O vacancy near the interface of amorphous SiO<sub>2</sub> on single-layer MoS<sub>2</sub>, d = 5.5 Å from interface 2 into a-SiO<sub>2</sub>, local coordination 2 × Si
functional: HSE06+D3(BJ)
remark: one site in one model; one charge is only metastable; this method missed its lab check
CTL (+1/0) referenced to the VBM of single-layer MoS<sub>2</sub>: -1.78 eV
(+1/0) CTL below the CBM of monolayer MoS<sub>2</sub>: 3.90 eV
defect level (+1/0) above E<sub>V</sub> of a-SiO<sub>2</sub>: 0.97 eV
E<sub>c</sub> − E(+1/0), amorphous SiO<sub>2</sub>: 6.51 eV